## rhombohedral magnesium mercury zinc telluride (Mg2HgZn2Te5) (space group R3m, rhombohedral)
DFT (r2SCAN) results
formation energy from the elements: -0.67 eV per atom

## hexagonal intermetallic ZrAgIn (space group P-62m, hexagonal)
WC results
remark: doubtful: it includes the strain energy of another functional's geometry
formation energy from the elements: -0.23 eV per atom

## trigonal AlSSbSi (space group P3m1, trigonal)
rev-vdW-DF2 results
formation energy from the elements: -0.38 eV per atom

## rhombohedral calcium indium sulfide (CaIn2S4) (space group R3m, rhombohedral)
PET-OMAD-S+D3(BJ) (machine-learned potential) results
formation energy from the elements: -0.96 eV per atom

## PN2Cl5 (space group P1)
rev-vdW-DF2 results
formation energy from the elements: -0.54 eV per atom

## hexagonal manganese palladium phosphide (MnPdP) (space group P-62m, hexagonal)
DFT (r2SCAN) results
remark: not the ground state
formation energy from the elements: -0.55 eV per atom

## GdMnRuSi2 (space group I-4m2)
DFT (PBEsol) results
formation energy from the elements: -0.79 eV per atom

## TaNb3N4 (space group Cm)
WC results
remark: doubtful: it includes the strain energy of another functional's geometry
formation energy from the elements: -1.52 eV per atom

## C18H14O2Se2 (space group P-1)
r2SCAN+D3(BJ) results
formation energy from the elements: -0.04 eV per atom

## WPt2Cd (space group P4/mmm)
hybrid DFT (HSE06) results
formation energy from the elements: -0.36 eV per atom

## monoclinic Ag2MgSSe3Si (space group Cm, monoclinic)
hybrid DFT (HSE06) results
formation energy from the elements: -0.66 eV per atom

## ScTaBi (space group I4/mmm)
PET-OMAD-S (machine-learned potential) results
formation energy from the elements: -0.29 eV per atom

## orthorhombic iron nickel silicide (Fe5Ni4Si3) (space group Imm2, orthorhombic), Imm2 site ordering, fraction of unlike pairs = 83%
hybrid DFT (HSE06) results
remark: doubtful: it includes the strain energy of another functional's geometry
formation energy from the elements: -0.08 eV per atom

## orthorhombic rubidium silver hafnium selenide (Rb2Ag2HfSe4) (space group C222, orthorhombic)
hybrid DFT (HSE06) results
formation energy from the elements: -1.12 eV per atom

## La4In3 (space group R-3)
DFT (PBEsol) results
formation energy from the elements: -0.45 eV per atom

## tetragonal barium strontium zirconium oxide (BaSr3Zr4O12) (space group P-42m, tetragonal)
DFT (r2SCAN) results
formation energy from the elements: -3.63 eV per atom

## Na2CdBr4 (space group Cmmm)
hybrid DFT (HSE06) results
formation energy from the elements: -1.46 eV per atom

## orthorhombic intermetallic BaGa6 (space group Cmcm, orthorhombic)
DFT (r2SCAN) results
formation energy from the elements: -0.31 eV per atom

## Fe3RhPt2 (space group P3m1)
rMS-RPBEl results
remark: doubtful: it includes the strain energy of another functional's geometry
formation energy from the elements: 0.04 eV per atom

## rhombohedral barium nickel oxide (BaNi4O8) (space group R-3m, rhombohedral)
DFT (PBEsol) results
formation energy from the elements: -1.19 eV per atom

## tetragonal intermetallic Ta5Nb3 (space group P4/mmm, tetragonal)
DFT (PBEsol) results
formation energy from the elements: 0.00 eV per atom

## cubic mercury fluoride (HgF) (space group Fm-3m, cubic)
r2SCAN+D4 results
remark: doubtful: it includes the strain energy of another functional's geometry
formation energy from the elements: -0.94 eV per atom
observed: HgF (I4/mmm): formation enthalpy -1.26 eV/atom (298 K)

## Hf4MoIr3 (space group I4/mmm)
MS1 results
formation energy from the elements: -0.83 eV per atom

## Ti2Rh2GaAl (space group P-6m2)
rev-vdW-DF2 results
formation energy from the elements: -0.76 eV per atom